With r2SCAN+rVV10, we obtain for Al$_8$Te$_2$Se$_3$S$_3$ (P3m1, no. 156) a mean atomic volume of 25.2 Å3/atom.
Calculations on rock-salt GeC with PBE yield a mean atomic volume of 10.8 Å3/atom.
Calculations on CdAuAlO$_4$ (R3m, no. 160) with MACE-MPA-0 (machine-learned potential) yield a mean atomic volume of 12.9 Å3/atom.
Calculations on Ba2VTaO6 (P4/mmm) with MACE-MPA-0 (machine-learned potential) yield a mean atomic volume of 14.0 Å3/atom.